Calculations on GaPbIBr₄ (#12) with r²SCAN+rVV10 yield an enthalpy of formation of -0.85 eV per atom.